elemental silicon, Crᵢ-Ge_Si associate, charge +1, spin 5/2, about C2v symmetry, nucleus: Si with 4 Si at 2.35 to 2.36 Å, 4.53 Å from the atom with the most spin, mean of 4 alike / r2SCAN on HSE06 geometries / net spin within the atom's Voronoi cell 0.008 electrons